crystal; theory; result
Pt/Ru(0001) at −1.5% strain, 50 °C, 100 Pa; our DFT code (PBE); "minimum site-exchange energy with the second layer 0.48 eV; Ea(O + H) 0.65 eV; activation energy for OH + H 0.25 eV; log10 of the cleaning time in s -2.50"
Ag3Pd/Pd/Re(0001) surface (T = 150 °C); VASP (RPBE); "minimum site-exchange energy with the second layer 0.75 eV; ΔE for CO adsorption -0.916 eV; M-CO stretch of top-site CO 412 cm⁻¹; stretching frequency ν(C–O) for top-site CO 2041 cm⁻¹"
Pt3Au/Ir(111) at 400 °C and 10000 Pa; VASP (RPBE); "minimum site-exchange energy with the second layer 0.79 eV; Ea(O + H) 1.04 eV; activation energy for OH + H 0.57 eV; log10 of the cleaning time in s -3.64"
Cu3Rh on Rh(111); VASP (RPBE); "minimum site-exchange energy with the second layer 0.25 eV; OH adsorption energy relative to the scaling line -0.13 eV; η_ORR 1.36 V; hydrogen evolution reaction (HER) overpotential 0.21 V"
Os3Pt/Os(0001), 400 °C, 100 Pa; VASP (RPBE); "minimum site-exchange energy with the second layer 1.24 eV; Ea(O + H) 1.43 eV; activation energy for OH + H 0.99 eV; log10 of the cleaning time in s 0.77"
Os3Au/Os(0001) at 400 °C and 10000 Pa; our DFT code (PBE); "minimum site-exchange energy with the second layer 2.20 eV; Ea(O + H) 1.76 eV; activation energy for OH + H 1.06 eV; log10 of the cleaning time in s -0.04"
Ir3Ru/Ru(0001) (ε = +2%); our DFT code (PBE); "minimum site-exchange energy with the second layer 0.28 eV; OH adsorption energy relative to the scaling line 0.13 eV; η_ORR 1.21 V; hydrogen evolution reaction (HER) overpotential 0.22 V"
Os3Cu/Os(0001) at 400 °C and 100 Pa; VASP (RPBE); "minimum site-exchange energy with the second layer 1.06 eV; Ea(O + H) 1.65 eV; activation energy for OH + H 1.20 eV; log10 of the cleaning time in s 3.96"